First-principles data

## Ti2Ir in Cmcm
DFT (r2SCAN) results
formation energy: -0.76 eV per atom

## SrAu2F8 in I-4
DFT (r2SCAN) results
formation energy: -2.08 eV per atom

## Ta4Nb2Sn3C3 in C2/c
DFT (r2SCAN) results
formation energy: -0.42 eV per atom

## ordered Cu7In0.5Ga0.5 in P4/mmm
DFT (r2SCAN) results
formation energy: -0.01 eV per atom

## WMoTe4 in P-6m2
r2SCAN+rVV10 results
formation energy: -0.20 eV per atom

## La2Os2Ge2C in C2/m
DFT (r2SCAN) results
formation energy: -0.65 eV per atom

## C4H10N8O6 in P-1
r2SCAN+rVV10 results
formation energy: -0.39 eV per atom

## PdPt2Zn in P2_1/m
DFT (r2SCAN) results
formation energy: -0.34 eV per atom